DFT results

TiTe (Pnma) by HISS+SOC => density of states within about 0.2 eV of the Fermi energy 0.164 states/eV per atom
Rb₂AgAuH₆ (I4/mmm), lead incorporated on the gold sublattice (PbAu), substituted fraction x = 1/4 by AK13 (remark: doubtful) => calculated largest gap near E_F 1.047 eV
W₄MoS₇Se₃ (Cm) by LDA (remark: doubtful) => electron effective mass m* 0.58 m_0
(11-20) CaYRh₄Sn₂ surface (P-6m2), 6.7 Å thick film by r²SCAN+SOC => density of states within about 0.2 eV of the Fermi energy 0.563 states/eV per atom
Na₂CoSe₂ (Ibam), chromium incorporated on the cobalt sublattice (CrCo), substituted fraction x = 1/6 by GAM (remark: not the ground state) => density of states within about 0.4 eV of the Fermi energy 0.602 states/eV per atom, DOS spin polarization near E_F -46.67 %, net spin magnetization integrated over the cell 15.86 μ_B, maximum local spin moment 2.559 μ_B
Ti₃TaGa₂N₂ (P3m1), tungsten incorporated on the titanium sublattice (WTi) (site 2 of 3), substituted fraction x = 1/12 by MACE-MPA-0 (machine-learned potential) => ΔE_sub 2.21 eV
CsUO₃Cl (P2₁/m) by HSE06 => calculated electronic band gap 3.79 eV
InSn₂, (001)-cut slab, ~7 Å thick, outermost Sn replaced by Si by HSE06 (remark: doubtful) => density of states within about 0.2 eV of the Fermi energy 0.402 states/eV per atom
(010) VTaO₄ surface (P2₁/c), 9.4 Å thick film by r2SCAN => ionisation energy 5.74 eV
CaIn₂PbCl₆ (R3), neutral native indium interstitial (Inᵢ), 30-atom simulation cell by HSE06 => calculated ε(lowest unoccupied) − ε(highest occupied) 0.664 eV, net spin magnetization integrated over the cell 0.997 μ_B, maximum local spin moment 0.184 μ_B
ScHf₆N₈ (Fm-3m), neutral interstitial oxygen atom (Oᵢ), 30-atom simulation cell by r2SCAN => density of states within about 0.4 eV of the Fermi energy 0.137 states/eV per atom
BeAg₂SnS₄ (I-42m), silicon incorporated on the tin sublattice (SiSn), substituted fraction x = 1/4 by r2SCAN => unit-cell parameter a 5.182 Å, lattice parameter c 12.29 Å, mean dopant-site bond length (CN = 4) 2.165 Å, ΔV_atom/V_atom -2.499 %
Na₂PbMnCl₆ (R3), sulfur incorporated on the chlorine sublattice (SCl) (site 1 of 2), substituted fraction x = 1/24 by PET-OMat-S (machine-learned potential) => ΔE_sub 2.24 eV
Heusler TiCu₂Al by WC => density of states within about 0.4 eV of the Fermi energy 0.450 states/eV per atom
(001) Au₄Al surface (P2₁3), 10.4 Å thick film by HSE06 (remark: doubtful: it includes the strain energy of another functional's geometry) => surface energy 1.13 J/m^2
AuIn2Sn2Sb (R-3m), (11-20) surface, 10.7 Å film by r²SCAN+SOC => surface energy 0.30 J/m^2
BaSrAg₂Sb₂Se₆ (Pm) by PBEsol => transverse acoustic velocity v_T in polycrystalline form 1.837 km/s, Debye temperature Θ_D from the average sound velocity 204.7 K
ScPdAuZn (F-43m) by PBEsol => density of states within about 0.4 eV of the Fermi energy 0.477 states/eV per atom
SrCuBi (P4/nmm), barium incorporated on the strontium sublattice (BaSr), Ba doping level: 12.5% by OFR2 => density of states within about 0.4 eV of the Fermi energy 0.155 states/eV per atom
CdB2GeO6 (R-3), Zn substituting for Cd, 1 in 4 by DD-r²SCANH => calculated largest gap near E_F 7.190 eV, calculated ε(lowest unoccupied) − ε(highest occupied) 7.190 eV
(110) ordered W₀.₅Mo₀.₅Si surface (P4mm), 13.4 Å thick film by PBEsol => surface energy 2.49 J/m^2
calcium diiodide, selenium incorporated on the iodine sublattice (SeI) in a sheet, substituted fraction x = 1/24 by HSE06 => unit-cell parameter a 4.543 Å, distance between the outermost atomic planes 3.525 Å, mean dopant-site bond length (CN = 3) 2.918 Å, change in the in-plane area per atom 0.302 %
AsS₂ (C2), nanosheet, number of layers: 3 by optB88-vdW => electron affinity χ 3.85 eV
ZnIn₅Te₈ (C2), neutral missing tellurium atom (VTe) (site 4 of 4), 28-atom supercell, elemental reference states by PBEsol => formation energy E_f 0.42 eV